formula	space group	system	expt.	method	remark	result
CsCNO	Pnma	-	-	GGA-PBEsol	-	calculated bandgap 4.50 eV
SnGe5	P3m1, trigonal	-	-	GGA-PBE	-	a-axis lattice constant 4.184 Å; unit cell dimension c 10.27 Å; density 5.138 g/cm3; mean nearest-neighbour distance 2.525 Å; d_min (non-H atoms only) 2.491 Å
TaWMoAs2P	Cm	-	-	r²SCAN	doubtful: it includes the strain energy of another functional's geometry	mixing energy relative to TaWMoP3 and TaWMoAs3 in the Amm2 structure 19.25 meV per atom
SrAlSi	P-6m2	Sb substituting for Si, 1 in 8	-	r²SCAN	-	energy of substitution -0.03 eV
NbWMo2Se8	Pmm2, orthorhombic	neutral Mo vacancy (site 1 of 2), 24-atom supercell, referenced to the pure elements	-	vdW-DF	doubtful: it includes the strain energy of another functional's geometry	defect formation energy 4.31 eV
Al2NP(11-20)	P3m1, trigonal	5.2 Å thin film	-	GGA-PBEsol	-	CBM depth below vacuum 4.01 eV
CaB6	Pm-3m	(110) surface, 5.9 Å film	CaB6 (Pm-3m): work function = 2.86 eV (Richardson constant 2.6 A/cm2K2)	GGA-PBEsol	doubtful	workfunction 5.09 eV
Ga2S3	R-3	(11-20) surface, 9.3 Å film	-	RPBE+D3	doubtful: the cells may differ in a second way, such as a distortion that only some of them made, so their differences needn't come from the stated change	E_vac − E_VBM 6.23 eV